Computed values

1. hexagonal gallium mononitride, defect pair of arsenic replacing nitrogen and iron replacing gallium, charge 0, spin 5/2, about C3v symmetry, nucleus: Ga with 4 N at 1.93 to 1.97 Å, 2.89 Å from the atom with the most spin, mean of 3 alike: DFT-HSE06 ⁶⁹Ga quadrupolar coupling constant CQ -7.92 MHz, nuclear quadrupole coupling asymmetry η 0.31, spin density integrated over the atom's Voronoi cell 0.006 electrons, s contribution to the site's PAW-sphere spin magnetisation 0.001 electrons, site-projected net spin of p character (PAW sphere) 0.001 electrons, atomic d spin population ρd (PAW sphere) 0.004 electrons
2. beta-gallium sesquioxide, defect pair of lithium replacing gallium and a hydrogen interstitial, charge +1, spin 1, on the Ga site with 4 O at a mean 1.84 Å, about Cs symmetry, nucleus: Ga with 4 O at 1.83 to 1.86 Å, 3.26 Å from the atom with the most spin, mean of 2 alike: DD-PBE0 on HSE06 geometries ⁶⁹Ga quadrupolar coupling constant CQ 17.7 MHz, spin density integrated over the atom's Voronoi cell -0.002 electrons